First-principles data

Task: estimate the one-shot HSE06 on r2SCAN+rVV10 orbitals and geometries result for a freestanding Hf0.5Zr0.5O2 membrane with (111) faces and 5 cation layers, derived from the polar oIII polymorph (Pca2_1) (polar axis c, Hf and Zr in alternate planes, with 4 × (O added as a peroxide) on each face per 45 Å² cell) (remark: this method missed its lab check; the k-mesh can miss a band edge).
Answer: ionisation energy from the bulk band edge (polarisation's positive face) 8.22 eV and ionisation potential from the bulk valence band maximum at the negatively polarised face 9.33 eV